* Ir$_{8}$Zn (#139): r²SCAN states at Fermi level with spin-orbit coupling 0.87 per eV per atom, cohesive energy with spin-orbit coupling 5.83 eV/atom
* TiNiPt$_{2}$ (#139): r²SCAN states at Fermi level with spin-orbit coupling 0.56 per eV per atom, cohesive energy with spin-orbit coupling 5.67 eV/atom